HgCd2BeTe4 (I-42m) was studied in PBEsol, with HSE06's band energies, where its weighted hole mobility μ(m*_DOS/me)^(3/2) equals 43 cm2/V·s and its hole mobility perpendicular to the c axis in a tetragonal, trigonal or hexagonal crystal equals 110 cm2/V·s.
titanium dioxide-II (Pbcn) (carriers: both) was studied in PBEsol, with HSE06's band energies (remark: not converged), where its weighted hole mobility μ(m*_DOS/me)^(3/2) equals 140 cm2/V·s, its hole transport relaxation time τh equals 28 fs, its thermopower magnitude at a hole density of 10¹⁸ cm⁻³ from the same model equals 530 μV/K and its ambipolar mobility μa equals 14 cm2/V·s.